## tetragonal TiNbGe (P4/nmm, #129)
r2SCAN results
number of electrons in occupied 3d states per Ti atom: 3.0
centroid of the occupied Ti 3d PDOS (E$_{F}$ = 0): -1.61 eV
number of electrons in occupied 4d states per Nb atom: 4.3
centroid of the occupied Nb 4d PDOS (E$_{F}$ = 0): -2.35 eV
number of electrons in occupied 4s states per Ge atom: 1.3
centroid of the occupied Ge 4s PDOS (E$_{F}$ = 0): -9.50 eV

## AuAs2Te (P2/m)
r2SCAN results
ε″ (interband, 0.5 eV): 78
ε″ (interband, 0.75 eV): 56
ε″ (interband, 1 eV): 41
ε″ (interband, 1.25 eV): 36
ε″ (interband, 1.5 eV): 29
ε″ (interband, 2 eV): 15

## BaGa2Cl8 (P2/c)
r²SCAN+rVV10 results
energy above hull (E$_{hull}$): 0.0 meV atom⁻¹
E$_{coh}$ per atom: 3.57 eV per atom
density: 2.86 g/cm^3

## rhombohedral Y$_{8}$PTe$_{4}$S$_{3}$ (R$\bar{3}$m, #166)
r²SCAN+rVV10 results
centroid of the occupied Te 5p PDOS (E$_{F}$ = 0): -4.03 eV
number of electrons in occupied 3p states per S atom: 4.6
centroid of the occupied S 3p PDOS (E$_{F}$ = 0): -5.57 eV

## orthorhombic Ba$_{2}$MgIr$_{2}$Ga (Ibam, #72)
r2SCAN results
number of electrons in occupied 4p states per Ga atom: 2.2
centroid of the occupied Ga 4p PDOS (E$_{F}$ = 0): -3.58 eV

## orthorhombic Fe$_{2}$Ni (Cmcm, #63)
r2SCAN results
lightness in the CIE L*a*b* color space: 81
a* value: -2
CIE b*: 2
CIELAB chroma C*: 2

## cubic EuC$_{10}$ (Im$\bar{3}$, #204)
r2SCAN results
Eu magnetic moment: 6.86 μ_B

## orthorhombic C$_{4}$H$_{4}$CuN$_{4}$O$_{6}$ (Pmna, #53)
r²SCAN+rVV10 shifted to the HSE06 gap results
long-wavelength index of refraction: 1.73
high-frequency relative permittivity: 3.00
n(589 nm): 1.77
Δn (long-wavelength limit): 0.103
optical birefringence at 589 nm: 0.110
V-number: 29